Computed values

monoclinic VHf3S8 in P2/m, monoclinic by TM => mean density of states in a window of roughly ±0.4 eV centred on EF 0.258 states/eV per atom, spin polarization near EF 75.12 %, maximum local spin moment 1.123 μB
HfNb3CN2 in C2, B substituting for C, 1 in 5 by GGA-PBEsol => mean density of states in a window of roughly ±0.4 eV centred on EF 0.396 states/eV per atom
orthorhombic Ni5CuHf2 in Pmm2, orthorhombic by r²SCAN => mean density of states in a window of roughly ±0.4 eV centred on EF 0.520 states/eV per atom, excess enthalpy over a mechanical mixture of Pmmn HfNi3 and Pmmn HfCu3 -1.900 meV atom⁻¹
tetragonal ordered Ba1.5Ca0.5Mg in P4/mmm, tetragonal, neutral Ca vacancy, 24-atom simulation cell by HSEsol => mean density of states in a window of roughly ±0.4 eV centred on EF 0.967 states/eV per atom
SnGe2 in I41/amd, In substituting for Sn, 1 in 10 by r2SCAN+rVV10 => mean density of states in a window of roughly ±0.4 eV centred on EF 0.150 states/eV per atom
Mg4AuZn3 in R-3m by vdW-DF2 => mean density of states in a window of roughly ±0.4 eV centred on EF 0.340 states/eV per atom
cubic CuAuSi in F-43m, cubic, neutral interstitial O atom, 24-atom simulation cell by HSEsol => mean density of states in a window of roughly ±0.4 eV centred on EF 0.273 states/eV per atom
monoclinic GaB3N2P2 in Cm, monoclinic, neutral antisite B on the Ga sublattice (3-fold site), 32-atom simulation cell by rVV10 => mean density of states in a window of roughly ±0.4 eV centred on EF 0.124 states/eV per atom